Computed values

NbTi2CN2 (I4/mmm); PBEsol; density of states within about 0.4 eV of the Fermi level 0.373 states/eV per atom
Ga2Rh2ZrHfMg2 (P-4m2); MS0; density of states within about 0.4 eV of the Fermi level 0.428 states/eV per atom; energy of mixing from MgHfRhGa and MgZrRhGa in the F-43m structure -2.680 meV/atom